{"formula": "CaZnO2", "sg": "P3m1", "xc": "rigid-ion Morse (force field)", "remark": "doubtful: it relaxed to a cell whose proportions differ from the given one's by over 8%", "structural energy difference relative to the I41/amd form [meV atom⁻¹]": 197.4}
{"formula": "wurtzite CuCl", "sg": "P63mc", "xc": "PBE+D3(BJ)", "structural energy difference relative to the I41/amd form [meV atom⁻¹]": -9.81}
{"formula": "Sb", "sg": "Im-3m", "xc": "PET-MAD-S 1.6 (machine-learned potential)", "structural energy difference relative to the I41/amd form [meV atom⁻¹]": 187.9}
{"formula": "tetragonal H₂O", "sg": "P4₂nm, No. 102", "xc": "r2SCAN+D3(BJ)", "structural energy difference relative to the I41/amd form [meV atom⁻¹]": 4.46}